DFT results

HISS run on nitrided SiO2 on Si(110), Si dangling bond (backed by three Si, a centre of the Pb family) near the interface, 0.8 Å into the Si from interface 1, Fermi level at the VBM of Si, against H2 molecules (remark: one site in one model; not checked against measurements) finished: defect formation energy with the hydrogen-passivated site as the starting structure, charge +1 = 1.04 eV, defect formation energy with the hydrogen-passivated site as the starting structure, charge 0 = 1.21 eV, defect formation energy with the hydrogen-passivated site as the starting structure, charge -1 = 2.52 eV